BiSbTe3 (No. 12) by PBE+D3(BJ) (remark: doubtful: the gap is so narrow that the bands may be crossed or inverted) → theoretical band gap 0.03 eV
Cu4Al3 (C2/m), (100) surface, 12.7 Å film by DFT (PBEsol) → theoretical band gap 0.00 eV; vs lab value: bulk Cu4Al3 (monoclinic): band gap 0 eV (metallic, no gap)
WSiC2(11-20) surface (No. 160), 4.6 Å thick layer by DFT (PBEsol) → theoretical band gap 0.00 eV
ilmenite-type MgSnO3 (R-3) by HSE06@PBE → theoretical band gap 4.38 eV; vs lab value: MgSnO3 (phase not stated): optical gap 3.38 eV (film, direct allowed, spray-deposited from 1:1 Mg:Sn solution, annealed at 500 C, Tauc plot)